First-principles data

Q: What does optB88-vdW give for Mo10WTa (space group #139)?
A: The calculated band gap is 0.00 eV.

Q: What does HSE06@PBE give for KNa3Ta2Nb2O12 (space group P-4m2)?
A: The calculated band gap is 3.72 eV.

Task: estimate the HSE06@PBE result for a nanosheet of Sb2Se2Te (space group #160) (2-layer).
Answer: calculated band gap 0.56 eV

Q: What does RPBE give for the point defect Se_Mo^{0} (site 4 of 4) in ordered MoS1.25Se0.75 (space group #156) (supercell size: 36 atoms) (remark: doubtful)?
A: The net μ_spin per cell is 0.242 μ_B and the highest spin moment of any atom is 0.097 μ_B.

Q: What does GGA-PBE give for the (001) facet of Cu (copper) (space group #225) (film 7.1 angstroms in thickness)?
A: The mean density of states in a window of roughly ±0.2 eV centred on EF is 0.321 states/eV per atom.

Task: estimate the GGA-PBEsol result for the (010) NiCoB surface (space group #46) (film 9.8 angstroms in thickness).
Answer: mean density of states in a window of roughly ±0.2 eV centred on EF 0.953 states/eV per atom, spin polarization near EF -22.49 % and highest spin moment of any atom 1.300 μ_B

Task: estimate the SevenNet-l3i5 (machine-learned potential) result for a neutral O vacancy (site 4 of 4) in GeSi3O8 (space group C2) (24-atom cell, from the pure elements).
Answer: energy of formation 5.13 eV

Q: What does GGA-PBE give for Pd2Pt (space group #139)?
A: The mean density of states in a window of roughly ±0.2 eV centred on EF is 2.107 states/eV per atom.

Q: What does PW91 give for the (100) InSc2YN4 surface (space group #119) (film 4.6 angstroms in thickness) (remark: doubtful: it includes the strain energy of another functional's geometry)?
A: The surface energy is 0.89 J m-2.

Q: What does GGA-PBE give for the (110) half-Heusler SnAuY surface (film 9.4 angstroms in thickness) (remark: doubtful: it includes the strain energy of another functional's geometry)?
A: The surface energy is 1.21 J m-2.

Q: What does r²SCAN give for the point defect H_i^{0} in Co6MoTi (space group #187) (supercell size: 24 atoms)?
A: The mean density of states in a window of roughly ±0.4 eV centred on EF is 0.842 states/eV per atom.

Q: What does GGA-PBE give for Mg2SO (space group #123) (remark: doubtful: it includes the strain energy of another functional's geometry)?
A: The MgO–MgS mixing energy (Fm-3m endmembers as reference) is 355.0 meV/atom.